DFT results

Co4CuAl5 (P4/mmm), (101) surface, 11.1 Å film; HSE12s (remark: doubtful); work function Φ 3.97 eV
MgSc2Fe (P4/mmm), (110) surface, 6.6 Å film; HSEsol; work function Φ 3.54 eV
Co4NiAl5 (P4/mmm), (110) surface plane, 4.0-Å-thick slab; r²SCAN; work function Φ 4.82 eV
Au2Cu (I4/mmm), (001) surface, 22.9 Å film; GGA-PBEsol; work function Φ 5.07 eV
TaNbMoP3 (Cm), (010) surface plane, 4.9-Å-thick slab; AM05; work function Φ 4.16 eV
Ru3Co2Ni2 (Cm), (010) surface plane, 6.4-Å-thick slab; BEEF-vdW; work function Φ 4.75 eV
MnPt2Cu6 (C2/m), (100) surface plane, 5.3-Å-thick slab; r²SCAN (remark: not the ground state); work function Φ 4.24 eV
ordered W0.75Mo0.25 (P4/nmm), (100) surface plane, 4.7-Å-thick slab; r²SCAN; work function Φ 3.93 eV
BaAg4Sb2 (P42/mnm), (001) surface plane, 11.2-Å-thick slab; HSEsol; work function Φ 4.17 eV
SrRhAs (P213), (001) surface, 9.7 Å film; mBEEF; work function Φ 3.51 eV
SrAu2ZnSn (I-4m2), (100) surface plane, 8.8-Å-thick slab; HSE; work function Φ 3.81 eV
BaIr4In6 (I-42m), (100) surface, 10.5 Å film; HSE; work function Φ 3.99 eV
Ti2Pd2GaSb (I-42d), (110) surface, 6.4 Å film; GGA-PBEsol; work function Φ 4.21 eV
NbMoPt4 (Pmmm), (110) surface plane, 9.1-Å-thick slab; GGA-PBEsol; work function Φ 5.21 eV
Ag2SnTe3 (Fdd2), (010) surface plane, 6.8-Å-thick slab; r²SCAN (remark: doubtful); work function Φ 5.09 eV
Ni4Au2Si7, (001)-oriented slab, approximately 8 Å thick; TM; work function Φ 5.02 eV
Co2Pd6Ni (Fmmm), (100) surface plane, 5.7-Å-thick slab; HSE; work function Φ 4.66 eV
CaLa2Cu3 (P4/mmm), (110) surface plane, 10.0-Å-thick slab; GGA-PBEsol; work function Φ 2.78 eV
TiV2N (P4/nmm), (100) surface plane, 4.5-Å-thick slab; r²SCAN; work function Φ 3.53 eV
VSn2 (I4/mcm), (100) surface plane, 10.0-Å-thick slab; HSE; work function Φ 4.64 eV
MgLa2Co2 (Immm), (010) surface plane, 8.6-Å-thick slab; HSE; work function Φ 3.10 eV
V5RhPt4 (P4/mmm), (110) surface, 7.6 Å film; AM05; work function Φ 4.38 eV
Fe4Pt2Pd2Ni, (100)-oriented slab, ca. 11 Å thick, in the ordered crystal's own setting; rMS-RPBEl; work function Φ 4.30 eV
YAuAgIn (F-43m), (110) surface plane, 7.3-Å-thick slab; HSE; work function Φ 3.85 eV
MnCr2WO8 (Cmmm), (100) surface, 9.5 Å film; WC (remark: not the ground state); work function Φ 5.45 eV
La4RuAu (C2/c), (100) surface plane, 8.3-Å-thick slab; r²SCAN; work function Φ 2.52 eV
VPd3Cu2, (101) film, about 13 Å thick ({301} on the underlying tetragonal axes); r²SCAN; work function Φ 4.50 eV
Zr3Ni (Cmcm), (100) surface plane, 8.0-Å-thick slab; LDA; work function Φ 3.64 eV
BaTiH4 (R-3m), (11-20) surface plane, 3.4-Å-thick slab; r²SCAN; work function Φ 1.75 eV
Sc3Zn4Si2 (P-62m), (10-10) surface plane, 16.7-Å-thick slab; r²SCAN; work function Φ 3.38 eV
Y3PdZn2 (P4/mmm), (110) surface plane, 9.9-Å-thick slab; GGA-PBEsol; work function Φ 3.37 eV
La3CoAl3Si2 (P-62m), (10-10) surface plane, 18.4-Å-thick slab; GGA-PBEsol; work function Φ 2.80 eV